Computed values

DFT-r2SCAN gives KIrGe3 in I4mm a formation energy of -0.2 eV per atom.
DFT-r2SCAN predicts that Cs2ZnSn in Cmcm has a formation energy of -0.3 eV per atom.
DFT-PBE gives Y4Hf3O12 in P-1 a formation energy of -3.6 eV per atom.
r2SCAN+rVV10 predicts that LaThTe2Cl3 in Cmcm has a formation energy of -2.2 eV per atom.